We ran G₀W₀@r2SCAN, with the vacuum from r2SCAN on the (131) surface of Ca5CdO6 (C2/m) and found that its E_vac − E_CBM (G0W0, most stable face) is 0.46 eV and its G₀W₀ ionization energy (IE) of the lowest-energy facet is 5.79 eV.
We ran band alignment in G0W0 (on r2SCAN's bands) on a Ca2AlNbO6(100) slab (Fm-3m) (remark: from the mean of two faces 0.7 eV apart; about 1.6 eV more on a face of like energy; the crystal distorts in a learned potential) and found that its E_vac − E_CBM (G0W0, most stable face) is 1.43 eV.
When the (11-20) surface plane of rhombohedral alite (Ca3SiO5) is calculated with G₀W₀@r2SCAN, with the vacuum from r2SCAN (remark: from the mean of two faces 1.0 eV apart; a learned potential puts a cut that couldn't be used 0.45 J/m² lower), the E_vac − E_CBM (G0W0, most stable face) is 0.63 eV and the G₀W₀ ionization energy (IE) of the lowest-energy facet is 6.33 eV.
When the (10-10) surface of CaSO4 (P6222) is calculated with G₀W₀@r2SCAN, with the vacuum from r2SCAN, the E_vac − E_CBM (G0W0, most stable face) is 0.64 eV and the G₀W₀ ionization energy (IE) of the lowest-energy facet is 10.03 eV.
When the (10-11) surface of GaSiO3 (P-31m) is calculated with G₀W₀@r2SCAN, with the vacuum from r2SCAN (remark: about 0.7 eV less on a face of like energy), the E_vac − E_CBM (G0W0, most stable face) is 1.94 eV and the G₀W₀ ionization energy (IE) of the lowest-energy facet is 8.57 eV.